Calculated properties

* unsupported 6-cation-layer HfO2 (010) slab cleaved from the monoclinic P21/c phase, at -3% biaxial strain, bare: LDA on r²SCAN+rVV10 geometries (remark: not checked against measurements) surface energy σ (mean of both faces, relative to the equally strained crystal) 1.73 J m⁻², energy with respect to strain-free monoclinic bulk (P21/c) 470.9 meV per cation, energy of the equally strained parent crystal relative to the unstrained bulk monoclinic (P21/c) phase 25.3 meV per cation, magnitude of the vacuum-level offset between the two faces 0.00 eV
* bare (110) face of molybdenum, bis(ethylcyclopentadienyl)ruthenium adsorbed on a full inhibitor layer of pyridine (bound by pyridine → C5H4N* + ½ H2; 4.6 per nm²), 1.54 nm² cell, gas at 10 Pa: transition-state theory on r²SCAN+rVV10 (remark: not checked against measurements; with estimated vibrations) log10(θ) at adsorption-desorption equilibrium for the intact molecule, 250 °C, reactions ignored -7.7